Calculated properties

## brannerite-type copper(II) metavanadate (space group C2/m)
DFT (r2SCAN) results
remark: elastically unstable
46 component of the elastic stiffness tensor in Voigt notation: -66.3 GPa

## Ni(H2PO4)2·2H2O (space group P21/c)
r2SCAN+U+rVV10 results
46 component of the elastic stiffness tensor in Voigt notation: -3.1 GPa

## Co4GeAs3 (space group Pm)
DFT (r2SCAN) results
44 component of the elastic stiffness tensor in Voigt notation: 99.5 GPa
55 component of the elastic stiffness tensor in Voigt notation: 122 GPa
66 component of the elastic stiffness tensor in Voigt notation: 122 GPa
15 component of the elastic stiffness tensor in Voigt notation: 1.2 GPa
25 component of the elastic stiffness tensor in Voigt notation: 0.1 GPa
35 component of the elastic stiffness tensor in Voigt notation: 1.4 GPa

## CaPdGa4 (space group Cmcm)
DFT (r2SCAN) results
11 component of the elastic stiffness tensor in Voigt notation: 123 GPa
12 component of the elastic stiffness tensor in Voigt notation: 40.5 GPa
13 component of the elastic stiffness tensor in Voigt notation: 63.6 GPa
22 component of the elastic stiffness tensor in Voigt notation: 156 GPa
23 component of the elastic stiffness tensor in Voigt notation: 43.8 GPa
33 component of the elastic stiffness tensor in Voigt notation: 101 GPa